Calculated properties

A nearest-neighbor Cᵢ–Cᵢ pair in 4H-silicon carbide (4H polytype, charge +2, Cs symmetry, local vibrational mode: the 3rd highest of 4) was studied in PBEsol at r²SCAN's lattice, where its harmonic vibrational frequency equals 1099 cm⁻¹.
A nearest-neighbor B_C–Hᵢ pair in diamond (carbon) (charge 0, C1 but nearly Cs symmetry, local vibrational mode: the 2nd highest of 3) was studied in DFT-r2SCAN, where its harmonic vibrational frequency equals 2220 cm⁻¹, its harmonic LVM frequency ω after D-for-H substitution at the defect equals 1711 cm⁻¹, its harmonic LVM frequency for ¹⁰B instead of ¹¹B at the defect B site equals 2227 cm⁻¹ and its harmonic wavenumber for ¹²C → ¹³C isotopic substitution at a site 1.13 Å from the H atom of the defect equals 2211 cm⁻¹.
A nearest-neighbor Hᵢ–Oᵢ pair in cubic indium oxide (charge -1, C3 symmetry, local vibrational mode: the highest of 5, mainly a stretch of O-H) was studied in RPBE at r²SCAN's lattice, where its harmonic vibrational frequency equals 3617 cm⁻¹.
gaseous HfHCl2 (name: dichlorohydridohafnium) was studied in ωB97X-D3(BJ), where its harmonic frequency 1 of 6 (lowest to highest) equals 80 cm⁻¹, its harmonic frequency 2 of 6 (lowest to highest) equals 118 cm⁻¹, its harmonic frequency 3 of 6 (lowest to highest) equals 369 cm⁻¹, its harmonic frequency 4 of 6 (lowest to highest) equals 378 cm⁻¹, its harmonic frequency 5 of 6 (lowest to highest) equals 518 cm⁻¹ and its harmonic frequency 6 of 6 (lowest to highest) equals 1485 cm⁻¹.
The band of the rock of CH3 bonded to C (mixed with the rock of CH3 bonded to N; the 2nd highest in wavenumber of 4 such; 4 modes per cell) at the reacting site after the step O-H* + Hf(NEtMe)4 → O-Hf(NEtMe)3* + HNEtMe on amorphous SiO2 with 4.1 OH per nm² (1.5 nm² cell) was studied in rev-vdW-DF2 (remark: such values missed their lab check in r2SCAN+rVV10; one small patch, and a learned potential made the glass; the product may have lower forms), where its mean harmonic wavenumber weighted by IR intensity equals 1050 cm⁻¹.
Within DFT-PBEsol, the band of the rock of SiH3 bonded to O (mixed with the bend of OH bonded to two Al; the higher in wavenumber of 2 such; one mode per cell) at the reacting site after the step O-H* + SiH3(NSi2H6) → O-SiH3* + disilazane on hydroxylated α-Al₂O₃(0001) (15.3 bridging OH/nm²) (1.4 nm² cell) (remark: such values missed their lab check in r2SCAN+rVV10; the product may have lower forms) is found to have a harmonic frequency of 762 cm⁻¹.
Within rev-vdW-DF2, the band of the Si-N stretch of N bonded to two C, Hf and Si (mixed with the skeletal bend at N bonded to two C, Hf and Si; one mode per cell) at the reacting site after the step Hf(NEtMe)4 → Hf(NEtMe)3* + NEtMe* on p(2×2) asymmetric-dimer phase of bare Si(100) (1.2 nm² cell) (remark: the product may have lower forms) is found to have a harmonic frequency of 600 cm⁻¹.
Within DFT-PBEsol, the band of the bend of NH bonded to three Al (the lower in wavenumber of 2 such; 2 modes per cell) at the reacting site before the step N-H* + SiMe3(NMe2) → N-SiMe3* + HNMe2 on AlN(101̄0) surface with each top-layer Al capped by one NH₂ and each top-layer N by one H (0.9 nm² cell) is found to have a mean harmonic wavenumber weighted by IR intensity of 935 cm⁻¹.